Computed values

r²SCAN+rVV10 gives Br1 Cs1 Ge1 I2 (space group Pm, #6) an electron effective mass m* of 0.17 m_e.

r²SCAN+rVV10, from the Fermi surface predicts that Bi2 I1 Pt2 Sr3 (space group P63/mmc, #194) has a mean plasma frequency of 2.73 eV.

PBEsol gives Cu3 K4 Sn20 (space group R3, #146) a magnetic moment of 0.00 μB per atom.

r2SCAN predicts that hexagonal MnNiGa (space group P63/mmc) has an energy relative to competing phases of -29 meV/atom and a density of states at the Fermi level of 0.39 per eV per atom.

Boltzmann equation in r²SCAN predicts that ThCO4 (space group I41/amd) (temperature: 600) has a κl,avg at T = 600 K (r²SCAN) of 6.3 W m⁻¹ K⁻¹, a lattice contribution to the thermal conductivity along the least conducting axis at 600 K, calculated by solving the BTE with the r²SCAN functional of 5.26 W m⁻¹ K⁻¹, an anisotropy factor κ_lat(max)/κ_lat(min) at T = 600 K from the BTE with the r2SCAN meta-GGA of 1.59, a r2SCAN Boltzmann-equation mean phonon linewidth relative to frequency at 600 K of 2.2 % and an off-diagonal share of the lattice thermal conductivity at 600 K from r2SCAN Boltzmann transport of 7 %.

PBEsol with the coupling to phonons gives L21 Cu2ZnAl (space group Fm-3m) a Sommerfeld coefficient of 2.19 mJ/(mol K²).

r²SCAN+rVV10 predicts that Cs1 Sb1 (space group I4/mmm, #139) has an electric field gradient Vzz at the Sb site of -43.76 10²¹ V/m² and a ¹²¹Sb NQR frequency ν2 (±3/2 ↔ ±5/2) of 168.43 MHz.

r²SCAN+rVV10 predicts that Cs1 Se1 Te1 (space group Cm, #8) has a magnetic moment of 0.00 μB per atom.

r2SCAN predicts that half-Heusler LiInGe (space group F-43m, #216) has a negative of the ratio of the real to the imaginary part of the permittivity at 300 nm of 0.57, an optical reflectivity at a wavelength of 300 nm of 65 %, a light transmittance τv of a layer of thickness 10 nm under daylight illumination of 24 % and a ΔR between polarizations at 300 nm of 0 points.

When Ge1 S2 (amorphous, glass) is measured, the optical gap is 3.2 eV (approximate). r2SCAN predicts that Ge1 S2 (space group Pbam, #55) has a calculated E_gap of 1.67 eV.

r2SCAN gives Na2CdGeO4 (space group Pc) a magnetic moment of 0.00 μB per atom.

at 0 K, r²SCAN predicts that Cd6 O20 Te1 Ti6 (space group P1, #1) has a largest linear electro-optic coefficient at constant strain of 29.88 pm/V, a max. n³r^S of 354.3 pm/V and a clamped (n³r/ε)_max with ε along the field of 10.15 pm/V.